First-principles data

## orthorhombic Y2NiZnSi2 (Pmm2)
GGA-PBEsol results
bulk modulus: 99 GPa

## monoclinic SnGe5S2Te4 (Cm)
PET-MAD-S 1.6 (machine-learned potential) results
bulk modulus: 29 GPa

## Sc3Ir2Ni (Cmmm)
GGA-PBEsol results
bulk modulus: 159 GPa

## tetragonal La2RhZnC (P4/mmm)
GGA-PBEsol results
bulk modulus: 94 GPa

## trigonal ScZn2 (P-3m1)
PET-OMAD-S (machine-learned potential) results
bulk modulus: 82 GPa

## tetragonal Hf3TiCN2 (I4mm)
MACE-MPA-0 (machine-learned potential) results
bulk modulus: 231 GPa

## rhombohedral In2GaAl2Sb5 (R3m)
GAM results
bulk modulus: 37 GPa

## ZrTaW2Si2 (Fmm2)
MACE-MPA-0 (machine-learned potential) results
bulk modulus: 229 GPa

## trigonal Hf3Se4Te2 (P3m1)
rVV10 results
bulk modulus: 32 GPa

## monoclinic TlCdInI2Br4 (C2)
MACE-MPA-0 (machine-learned potential) results
bulk modulus: 14 GPa

## rhombohedral Cu3VSe3Te (R3m)
PET-OMAD-S+D3(BJ) (machine-learned potential) results
bulk modulus: 45 GPa

## orthorhombic ordered In0.5Ga0.5S (Pmn2_1)
GGA-PBEsol results
bulk modulus: 35 GPa